## tetragonal barium stannate (space group P4/mmm), neutral Vac_O defect (site 1 of 2), biaxial ε∥ = -3% on (001), 30 atoms/cell
PBEsol results
avg. 1NN radial relaxation around the defect (+ outward, − inward): -0.171 angstrom
maximum host-atom displacement Δr_max: 0.225 angstrom

## triclinic BiSb2GaTe6 (space group P1), neutral Vac_Sb defect (site 1 of 2), 30-atom host supercell, chemical potentials taken from the elemental phases
r2SCAN+D3(BJ) results
ΔEf: 1.2 eV